Simulation summary

Formula & Symmetry & Functional & Shear modulus G [GPa] & Elastic modulus (E) [GPa] \\
\hline
Hg2Mg & P-3m1 & r2SCAN+U+rVV10 & 10 & 29 \\